Q: What does ωB97M-V//ωB97X-D3(BJ) give for the gas-phase dissociation CrO2(OH)(OiPr)⁺ → CrO(OH)(OiPr)⁺ + O (remark: not checked against measurements; the double hybrid and the other functionals disagree; the ion is at best metastable)?
A: The dissociation energy at 0 K is 2.82 eV.

Q: What does HISS give for hydrogen in an interstitial position paired with a nitrogen-on-oxygen substitution in c-In$_{2}$O$_{3}$ (N↑ − N↓ equivalent to 1 μB at q = +1 and 0 μB at q = 0, higher-lying local minimum at q = +1) (remark: one charge is never the lowest (negative U); the host also self-traps holes; such barriers missed their lab check, and real ones can be far lower)?
A: The classical capture barrier from the configuration-coordinate curves (hole capture at charge 0) is 0.03 eV and the Marcus capture barrier (hole capture at charge 0) is 0.01 eV.

Task: estimate the HSE06-D3(BJ)//r2SCAN+rVV10 result for the etch step *TiF + HCl(g) → *TiF-Cl + H (on 1 O), where Cl is shared with Ti (HCl splitting its H-Cl bond) on fluorinated anatase TiO$_{2}$(101) with 5.2 terminal and 5.2 bridging F per nm² (at a site with one Ti that starts bonded to O at 1.86, O at 1.93, O at 1.93, O at 1.96, O at 2.00 and F at 1.98 Å, 1.16 nm² cell) (remark: not checked against measurements).
Answer: adsorption energy before reaction (negative if bound) -0.24 eV and reaction energy (from the separated reactants to the product) 1.18 eV

Task: estimate the r2SCAN result for a Zn atom (bonded to 4 O; 3.91 Å from the defect) at an O vacancy holding two H (charge 0; as two H on metals; the missing O was bonded to 1 In and 3 Zn; nearest metals Zn at 1.9 Å, Zn at 2.0 Å, In at 2.1 Å, Zn at 2.7 Å and Zn at 2.9 Å) in amorphous In-Zn oxide (In:Zn = 1:2) (remark: such values missed their lab check; a learned potential made the glass).
Answer: quadrupole coupling C_Q of ⁶⁷Zn 26.6 MHz and field-gradient asymmetry η 0.63